CdHg5S6 (Pm), -0.75% biaxial strain in the (001) plane / DFT-PBE / energy difference ΔE with respect to the unstrained lattice 0.824 meV atom⁻¹ / average in-plane normal stress (+ tensile, − compressive) -0.664 GPa
Mg2TiGeO6 (R3), -2.4% biaxial strain in the (10-10) plane / DFT-PBE / energy difference ΔE with respect to the unstrained lattice 11.74 meV atom⁻¹ / average in-plane normal stress (+ tensile, − compressive) -7.528 GPa
Ta2O5 (Cmmm), -3% uniaxial strain along [100] / PET-OMAD-S (machine-learned potential) / energy difference ΔE with respect to the unstrained lattice 9.382 meV atom⁻¹ / uniaxial stress σ (positive in tension) -7.219 GPa
ordered KCl0.5Br0.5 (R-3m), -1.5% uniaxial strain along [11-20] / vdW-DF-cx / energy difference ΔE with respect to the unstrained lattice 0.379 meV atom⁻¹ / uniaxial stress σ (positive in tension) -0.242 GPa
Nb2TiRe (P2/m), -1.2% biaxial strain in the (001) plane / PET-OMAD-S (machine-learned potential) / energy difference ΔE with respect to the unstrained lattice 3.370 meV atom⁻¹ / average in-plane normal stress (+ tensile, − compressive) -2.824 GPa
ordered In0.25Ga0.75N (Cm), +3% biaxial strain in the (100) plane / GFN1-xTB (tight binding) / energy difference ΔE with respect to the unstrained lattice 13.73 meV atom⁻¹ / average in-plane normal stress (+ tensile, − compressive) 5.036 GPa
ordered BaZr0.5Ti0.5O3 (P4/mmm), +1% biaxial strain in the (100) plane / rigid-ion Morse (force field) / energy difference ΔE with respect to the unstrained lattice 2.886 meV atom⁻¹ / average in-plane normal stress (+ tensile, − compressive) 3.264 GPa
YLuTa2O8 (P2), -3% uniaxial strain along [100] / DFT-PBE / energy difference ΔE with respect to the unstrained lattice 4.197 meV atom⁻¹ / uniaxial stress σ (positive in tension) -3.720 GPa
ordered CdSe0.5Te0.5 (R3m), -1% biaxial strain in the (0001) plane / DFT-PBE / energy difference ΔE with respect to the unstrained lattice 1.454 meV atom⁻¹ / average in-plane normal stress (+ tensile, − compressive) -0.716 GPa
In2MnFeO6 (P-6m2), +3.38% shear strain between [0001] and [1-100] / CHGNet 0.3.0 (machine-learned potential) / energy difference ΔE with respect to the unstrained lattice 2.584 meV atom⁻¹ / shear stress 1.993 GPa
GaB5P6 (Cm), +0.75% biaxial strain in the (001) plane / GFN1-xTB (tight binding) / energy difference ΔE with respect to the unstrained lattice 1.530 meV atom⁻¹ / average in-plane normal stress (+ tensile, − compressive) 2.361 GPa
ZrMoCN (P3m1), +3.38% shear strain between [11-20] and [1-100] / SevenNet-l3i5 (machine-learned potential) / energy difference ΔE with respect to the unstrained lattice 3.588 meV atom⁻¹ / shear stress 2.866 GPa